WC predicts that a Ga dopant on a Ge site (GaGe) (site 2 of 2) in Pt2Ge (space group P31m, trigonal) (1 in 9) has a DOS near E_F (about ±0.4 eV) of 0.280 states/eV per atom.
r2SCAN+SOC predicts that neutral interstitial Th (Th_{i}) in NaTh3 (space group Pm-3m, cubic) (32-atom cell) has a DOS near E_F (about ±0.4 eV) of 1.287 states/eV per atom.
r2SCAN+rVV10 gives Fe substituting for Mo (next to 6 Se) in NbMoSSe3 (space group P3m1) (1 in 6) a DOS near E_F (about ±0.4 eV) of 0.473 states/eV per atom, a DOS spin polarization near E_F of 19.79 %, a cell spin magnetic moment of 1.484 Bohr magnetons and a maximum site-projected spin moment of 2.171 Bohr magnetons.
DFT (PBEsol) gives the neutral H interstitial (H_{i}) in hcp palladium (space group P6_3/mmc, hexagonal) (36-atom cell) (remark: doubtful) a DOS near E_F (about ±0.4 eV) of 1.618 states/eV per atom.
DFT (PBE) gives a neutral Nb vacancy (VNb) in NbWS4 (space group P-6m2, hexagonal) (24-atom cell) a DOS near E_F (about ±0.4 eV) of 0.282 states/eV per atom.
DFT (PBE) predicts that BaSrMoO4 (space group I4mm, tetragonal) has a DOS near E_F (about ±0.4 eV) of 0.387 states/eV per atom.
DFT (PBEsol) gives a neutral Se vacancy (VSe) in Mg2Cd2SeTe3 (space group Pmmm, orthorhombic) (32-atom cell) a DOS near E_F (about ±0.4 eV) of 0.123 states/eV per atom.
DFT-LDA gives RuIrCo (space group P3m1, trigonal) a DOS near E_F (about ±0.4 eV) of 1.286 states/eV per atom, a DOS spin polarization near E_F of -3.26 % and a maximum site-projected spin moment of 0.919 Bohr magnetons.
r2SCAN meta-GGA gives N substituting for B (site 1 of 2) in Ta3V3B4 (space group P2/m) (12.5% N) a DOS near E_F (about ±0.4 eV) of 0.303 states/eV per atom.
DFT (PBE) predicts that B substituting for C (next to 1 Si) in Pt2Si3C3Sn2 (space group P3m1) (1 in 12) has a DOS near E_F (about ±0.4 eV) of 0.239 states/eV per atom.
DFT (PBE) predicts that HfNiAl (space group P-62m, hexagonal) has a DOS near E_F (about ±0.4 eV) of 0.458 states/eV per atom.
DFT (PBE) gives neutral interstitial N (N_{i}) in TaNbN2 (space group Pmma, orthorhombic) (32-atom cell) a DOS near E_F (about ±0.4 eV) of 0.236 states/eV per atom.
r2SCAN meta-GGA predicts that TiTaSi4 (space group C2, monoclinic) has a DOS near E_F (about ±0.4 eV) of 0.389 states/eV per atom.
DFT-LDA predicts that NbWMo2Se8 (space group P3m1, trigonal) has a DOS near E_F (about ±0.4 eV) of 0.220 states/eV per atom.
DFT (PBE) gives a Sn dopant on a Sc site (SnSc) in a sheet of ScNbSe2Te2 (25% Sn) a DOS near E_F (about ±0.4 eV) of 0.391 states/eV per atom.
r2SCAN+D3(BJ) predicts that neutral interstitial O (O_{i}) in PdNb2O3S3 (space group Cm, monoclinic) (27-atom cell) has a DOS near E_F (about ±0.4 eV) of 0.106 states/eV per atom.
r2SCAN+rVV10 gives a neutral Lu-on-Ag antisite in Lu2IrAgBi2 (space group R3m) (24-atom cell) (remark: doubtful: the average over energy may be far from the value at the Fermi level itself, and can even change the other way) a DOS near E_F (about ±0.4 eV) of 0.227 states/eV per atom.
TPSS gives FePtNi6 (space group Fm-3m, cubic) a DOS near E_F (about ±0.4 eV) of 1.093 states/eV per atom, a DOS spin polarization near E_F of -58.20 % and a maximum site-projected spin moment of 3.007 Bohr magnetons.
PBE+D4 gives SrHg2Si2 (space group Imm2, orthorhombic) (under -1.2% of biaxial strain in the (001) plane (on the ordered crystal's own axes)) a DOS near E_F (about ±0.4 eV) of 0.300 states/eV per atom.
rSCAN gives a neutral Nb vacancy in NbWMoSi6 (space group I4mm) (36-atom cell) a DOS near E_F (about ±0.4 eV) of 0.258 states/eV per atom.
DFT (PBE) predicts that Sb substituting for Sn (site 2 of 2) in SnGe4 (space group Cm) (1 in 6) has a DOS near E_F (about ±0.4 eV) of 0.138 states/eV per atom.
PBE+D3(BJ) gives an As dopant on a S site (AsS) (site 3 of 5) in HfTi4S5Se5 (space group P3m1, trigonal) (6.67% As) a DOS near E_F (about ±0.4 eV) of 0.307 states/eV per atom.
PBE+D3(BJ) gives an I dopant on a S site (IS) (next to 3 Ta) in TaWS4 (space group P-6m2, hexagonal) (1 in 16) a DOS near E_F (about ±0.4 eV) of 0.254 states/eV per atom.
r2SCAN meta-GGA gives a neutral Mo vacancy in TaMoS4 (space group P-6m2) (24-atom cell) (remark: doubtful) a DOS near E_F (about ±0.4 eV) of 0.653 states/eV per atom.